First-principles data

| Formula | Space group | Method | Mean bond length between the As site and its 9 nearest neighbours [Å] |
|---|---|---|---|
| Y4Hf3ZrAs4 | C2/m | r2SCAN | 2.951 |